| Crystal | System | Theory | Remark | Change from the bulk in the spacing between cation layers 7 and 8 (counted from the polarization's positive face) [%] |
|---|---|---|---|---|
| polar o-phase (Pca21) HfO$_2$ (001) film with 8 layers of metal ions and vacuum on both sides | spontaneous polarization along c, (1×2) supercell, 1 O²⁻/52 Å² shifted from the − face to the + face | r2SCAN+rVV10 | not checked against measurements | -1.5 |
| a free-standing (001) film of 8 cation layers cut from polar orthorhombic (Pca21) Hf0.5Zr0.5O2 | polar axis c, Hf and Zr in alternate planes, with 1 × (OH⁻ added on the positive face and H⁺ added on the negative face) per 26 Å² cell | r2SCAN+rVV10 | not checked against measurements | -1.2 |